{"formula": "SiMe4 adsorbed on chlorinated rutile TiO2(110), with 2.6 terminal Cl and 2.6 bridging Cl per nm²", "case": "molecularly adsorbed at 0.87 per nm²", "xc": "r2SCAN+rVV10", "remark": "at best metastable, as a reacted form is lower in r2SCAN+rVV10", "shortest adsorbate–surface C–Ti distance [Å]": 2.82, "largest change in d(Si–C) from the free to the adsorbed molecule [Å]": 0.028}
{"formula": "reaction Al(iPr-amd)(CH3)* → Al(iPr-amd)* + CH3* on Al/Cu-terminated θ-CuAl2(101)", "case": "iPr-amd: N,N'-diisopropylacetamidinate", "xc": "harmonic transition-state theory on RPBE//rev-vdW-DF2", "log₁₀ of the forward rate constant k_f (s⁻¹) at 200 °C": 11.6, "log₁₀ of the forward rate constant k_f (s⁻¹) at 300 °C": 12.0, "log₁₀ of the forward rate constant k_f (s⁻¹) at 400 °C": 12.2, "log10 of the reverse rate constant in s⁻¹ at 300 °C, per site at unit coverages": 9.3}
{"formula": "substitutionally Se-doped InAlP2 (P-4m2, 3.12% of P sites, 6.8×10²⁰ cm⁻³)", "case": "non-SOC calculation, ordered alloy host at its undoped r2SCAN lattice constants, periodic neutral impurity array", "xc": "LAK on r2SCAN geometries", "remark": "the same calculation in HSE06 missed its lab check", "calculated change in E_g with doping (host-like valence edge to host-like conduction edge) [eV]": 0.006}
{"formula": "initially bare tetragonal SrTiO3(001), SrO-ended, after adsorbing 5.0 HBr per nm²", "case": "reaction HBr(g) → HBr(surface, split or whole), 1.21 nm² cell", "xc": "(RPA+rSE)@PBEsol//r2SCAN+rVV10", "remark": "not checked against measurements; a rebuilt layer, which a real surface needn't reach; rSE may overbind here", "mean ΔE_rxn from zero up to this coverage [eV]": -2.09}
{"formula": "Cs/1H-MoTe2 free-standing monolayer with one Te2 double vacancy, both Te atoms of a column removed (one Cs atom)", "case": "at its adsorption site", "xc": "r2SCAN+rVV10", "remark": "this method missed its lab check", "atom–sheet distance, measured from the sheet's mid-plane [Å]": 3.86}
{"formula": "monoclinic ZrO2", "sg": "P21/c, monoclinic", "case": "N_O, 3-fold Zr-coordinated O site, mean distance 2.09 Å, total magnetic moment 1 μB for q = +4 and 0 μB for q = +3, metastable configuration for q = +3", "xc": "r²SCAN", "remark": "it has rearranged away from the named sites; one charge is never the lowest (negative U); the host also self-traps holes; from an extrapolated curve; such barriers missed their lab check, and real ones can be far lower", "ΔE_b for hole capture, q = +3 (classical, from potential energy curves along the configuration coordinate) [eV]": 0.06, "Marcus barrier height for hole trapping at the defect with charge +3 [eV]": 0.05}
{"formula": "amorphous Al2O3 on amorphous InGaZn4O7", "case": "O atom (bonded to 2 Al at 1.79 to 1.81 Å and 1 Zn at 1.92 Å; bonded to the added Zn; 5.2 Å into the amorphous Al2O3 from the interface) at Zn on Al's site (charge -1; 5.2 Å into the amorphous Al2O3 from the interface) in a stack", "xc": "r2SCAN ΔSCF on HSE06 geometries", "remark": "atoms' shifts narrowly missed their lab check; one small model of the interface", "O 1s BE shift (reference: mean peak position inside the amorphous Al2O3, defect absent) [eV]": -0.69}
{"formula": "amorphous gallium-zinc oxide (1:1 Ga:Zn)", "case": "Ga atom (neighbours O at 1.86, 1.88 and 1.89 Å; H at 1.56 Å; nearest metal Ga at 3.03 Å; 1.56 Å from the defect) at an O vacancy holding one H (charge -1; as H on metal; the missing O was bonded to 2 Ga and 1 Zn; nearest metals Ga at 1.7 Å, Ga at 2.0 Å, Zn at 2.2 Å, Ga at 3.6 Å and Ga at 3.6 Å)", "xc": "LAK on r2SCAN geometries", "remark": "such values missed their lab check; a learned potential made the glass; metals trap two of the electrons", "gallium-71 quadrupolar coupling C_Q [MHz]": -16.5, "quadrupolar asymmetry": 0.68}